| compound | space group | case | functional | remark | result | observed |
|---|---|---|---|---|---|---|
| TiAgCuAl | P4mm | - | DFT (PBEsol) | - | average DOS within approximately ±0.2 eV of the Fermi level 0.720 states/eV per atom; ⟨v<sub>F</sub>⟩ 3.740 10⁵ m/s; Hill shear modulus 52.65 GPa; VRH-averaged elastic modulus E 139.2 GPa; elastic stiffness coefficient c<sub>11</sub> 187.2 GPa; elastic stiffness coefficient c<sub>12</sub> 88.19 GPa | - |
| TiTaNb<sub>2</sub>C<sub>4</sub> | #119 | - | r2SCAN meta-GGA | - | average DOS within approximately ±0.2 eV of the Fermi level 0.316 states/eV per atom; Hill shear modulus 224.8 GPa; VRH-averaged elastic modulus E 542.7 GPa; elastic stiffness coefficient c<sub>11</sub> 676.3 GPa; elastic stiffness coefficient c<sub>12</sub> 123.1 GPa; elastic stiffness coefficient c<sub>13</sub> 125.3 GPa | - |
| TiGeSi | #43 | - | SCAN | - | average DOS within approximately ±0.2 eV of the Fermi level 0.345 states/eV per atom | - |
| rock-salt ScP | - | 4 GPa | r2SCAN meta-GGA | - | average DOS within approximately ±0.2 eV of the Fermi level 0.107 states/eV per atom; direction-averaged ω<sub>p</sub> 2.922 eV; direction-averaged ρλ 44.14 10⁻¹⁶ Ω m² | - |
| Ti<sub>2</sub>Li | #139 | - | r2SCAN meta-GGA | - | average DOS within approximately ±0.2 eV of the Fermi level 0.648 states/eV per atom; ⟨v<sub>F</sub>⟩ 3.266 10⁵ m/s; direction-averaged ω<sub>p</sub> 3.447 eV; Drude ħω_p (ab-plane component) 3.278 eV; c-axis unscreened plasma energy 3.761 eV; direction-averaged ρλ 16.64 10⁻¹⁶ Ω m² | - |
| LaHg<sub>2</sub> | #191 | - | DFT-LDA | - | average DOS within approximately ±0.2 eV of the Fermi level 0.660 states/eV per atom; ⟨v<sub>F</sub>⟩ 5.686 10⁵ m/s | - |
| LuTl<sub>3</sub> | #221 | - | r2SCAN+rVV10 | doubtful | average DOS within approximately ±0.2 eV of the Fermi level 0.421 states/eV per atom; ⟨v<sub>F</sub>⟩ 7.678 10⁵ m/s | - |
| bcc K | - | (110) biaxial strain, ε = -0.8% | r2SCAN meta-GGA | - | average DOS within approximately ±0.2 eV of the Fermi level 0.701 states/eV per atom; ⟨v<sub>F</sub>⟩ 8.979 10⁵ m/s; direction-averaged ω<sub>p</sub> 4.252 eV; direction-averaged ρλ 22.83 10⁻¹⁶ Ω m²; energy relative to the unstrained structure 0.165 meV/atom; avg. in-plane stress (+ = tension) -0.048 GPa | unstrained K (Im-3m): plasma energy 3.94 eV (from optical plasma edge, core polarisation neglected) |
| fluorite-type PtAl<sub>2</sub> | #225 | (110) biaxial strain, ε = +0.8% | r2SCAN meta-GGA | - | average DOS within approximately ±0.2 eV of the Fermi level 0.377 states/eV per atom; ⟨v<sub>F</sub>⟩ 10.30 10⁵ m/s; direction-averaged ω<sub>p</sub> 8.151 eV; direction-averaged ρλ 8.197 10⁻¹⁶ Ω m²; energy relative to the unstrained structure 1.328 meV/atom; avg. in-plane stress (+ = tension) 1.483 GPa | - |
| rutile RuO<sub>2</sub> | - | - | DFT (PBEsol) | - | average DOS within approximately ±0.2 eV of the Fermi level 0.568 states/eV per atom; Hill shear modulus 97.11 GPa; VRH-averaged elastic modulus E 261.7 GPa; elastic stiffness coefficient c<sub>11</sub> 314.6 GPa; elastic stiffness coefficient c<sub>12</sub> 271.2 GPa; elastic stiffness coefficient c<sub>13</sub> 217.3 GPa | - |
| CaF2-type PtGa<sub>2</sub> | - | [110], [001] shear strain component = +2.25% | DFT (PBE) | - | average DOS within approximately ±0.2 eV of the Fermi level 0.419 states/eV per atom; ⟨v<sub>F</sub>⟩ 9.778 10⁵ m/s; energy relative to the unstrained structure 0.882 meV/atom; τ 0.671 GPa | - |
| AgAl<sub>4</sub> | #139 | - | r2SCAN meta-GGA | - | average DOS within approximately ±0.2 eV of the Fermi level 0.305 states/eV per atom; direction-averaged ω<sub>p</sub> 9.120 eV; Drude ħω_p (ab-plane component) 9.883 eV; c-axis unscreened plasma energy 7.364 eV; direction-averaged ρλ 7.699 10⁻¹⁶ Ω m²; basal-plane ρλ 6.706 10⁻¹⁶ Ω m² | - |
| RuIrSi<sub>2</sub> | #123 | - | AM05 | - | average DOS within approximately ±0.2 eV of the Fermi level 0.646 states/eV per atom; ⟨v<sub>F</sub>⟩ 3.559 10⁵ m/s | - |
| C54 TiSi<sub>2</sub> | - | +1.5% strain along the [010] axis, no transverse cell relaxation | DFT-LDA | - | average DOS within approximately ±0.2 eV of the Fermi level 0.357 states/eV per atom; energy relative to the unstrained structure 3.035 meV/atom; σ<sub>uniaxial</sub> (tensile > 0) 4.755 GPa | - |
| antiperovskite ZnCNi<sub>3</sub> | - | - | DFT (PBE) | - | average DOS within approximately ±0.2 eV of the Fermi level 0.818 states/eV per atom | - |
| TiMo | #221 | - | r2SCAN meta-GGA | - | average DOS within approximately ±0.2 eV of the Fermi level 1.711 states/eV per atom; ⟨v<sub>F</sub>⟩ 4.345 10⁵ m/s | - |
| rock-salt LaSe | - | - | DFT (PBEsol) | - | average DOS within approximately ±0.2 eV of the Fermi level 0.594 states/eV per atom; ⟨v<sub>F</sub>⟩ 6.880 10⁵ m/s; Hill shear modulus 34.67 GPa; VRH-averaged elastic modulus E 90.63 GPa; elastic stiffness coefficient c<sub>11</sub> 196.2 GPa; elastic stiffness coefficient c<sub>12</sub> 19.19 GPa | - |
| infinite-layer CaCuO<sub>2</sub> | - | 20 GPa | DFT (PBE) | - | average DOS within approximately ±0.2 eV of the Fermi level 0.167 states/eV per atom; ⟨v<sub>F</sub>⟩ 6.822 10⁵ m/s; direction-averaged ω<sub>p</sub> 4.508 eV; Drude ħω_p (ab-plane component) 5.489 eV; c-axis unscreened plasma energy 0.830 eV; direction-averaged ρλ 17.01 10⁻¹⁶ Ω m² | - |
| WC-type TaN | - | - | r2SCAN meta-GGA | - | average DOS within approximately ±0.2 eV of the Fermi level 0.027 states/eV per atom | - |
| TiNi2Al | Fm-3m | - | DFT (PBEsol) | - | average DOS within approximately ±0.2 eV of the Fermi level 0.855 states/eV per atom; ⟨v<sub>F</sub>⟩ 3.083 10⁵ m/s | - |
| C15 Rh<sub>2</sub>La | - | - | DFT (PBEsol) | - | average DOS within approximately ±0.2 eV of the Fermi level 0.476 states/eV per atom; direction-averaged ω<sub>p</sub> 3.554 eV; direction-averaged ρλ 18.13 10⁻¹⁶ Ω m² | - |
| Ti<sub>2</sub>RuMo | #123 | - | r2SCAN meta-GGA | - | average DOS within approximately ±0.2 eV of the Fermi level 0.771 states/eV per atom; ⟨v<sub>F</sub>⟩ 4.976 10⁵ m/s; Hill shear modulus 79.40 GPa; VRH-averaged elastic modulus E 210.8 GPa; elastic stiffness coefficient c<sub>11</sub> 334.1 GPa; elastic stiffness coefficient c<sub>12</sub> 156.2 GPa | - |
| L12 TiPd<sub>3</sub> | #221 | - | DFT (PBE) | doubtful | average DOS within approximately ±0.2 eV of the Fermi level 0.360 states/eV per atom | - |
| CaNi2Si2 | I4/mmm | - | r2SCAN meta-GGA | - | average DOS within approximately ±0.2 eV of the Fermi level 0.544 states/eV per atom | - |